DFT results

BaLaCu2Si2 (P-3m1, #164) by r2SCAN meta-GGA → unscreened plasma energy of free electrons 3.34 eV, least unscreened plasma energy over polarisations 1.01 eV, lowest plasmon 11.84 eV, plasmonic quality −ε1/ε2 at 633 nm 0.31, sunlight absorbed by an opaque piece 48 %, daylight through a 10 nm film 53 %